DFT results

Crystal, Case, Functional, Remark, Result
"wz-CoO(0001) with 5.7 bridging OH nm⁻², as a model of the native oxide on cobalt", "reaction [C2H3O2]* + MoCl5 → Cl* + [C2H3O2]MoCl4* at a full inhibitor layer of acetic acid (bound by AcOH + OH* → C2H3O2* + H2O; 5.7 per nm²), simulation cell cross-section 1.40 nm²", r2SCAN+rVV10, not checked against measurements; its electronic state is in doubt; other bonds change too, reaction energy from the separated reactants to the adsorbed products -1.04 eV
phosphorus–ruthenium neutral-atom pair in isolation, "lowest state found, head-on (180° c.m. scattering), c.m. energies", scalar-relativistic LDA, not checked against measurements, r_min at 1000 eV 0.533 angstrom; r_min at 3000 eV 0.3635 angstrom